Compound; Symmetry; System; Theory; Theoretical VBM–CBM gap [eV]
PbCd5S6 (lead cadmium sulfide); R3; -; DFT-r2SCAN; 1.36
SrAg2GaGe (strontium silver gallium germanide); Imm2; keeping the SrZn2GaGe lattice; DFT-HSE06; 0.00